| Compound | Space group | Method | Magnetic moment at the europium sites with the 4f moments of samarium omitted [μB] |
|---|---|---|---|
| Sm₂EuBeO₅ (samarium europium beryllium oxide) | P2₁/c | r²SCAN | 6.72 |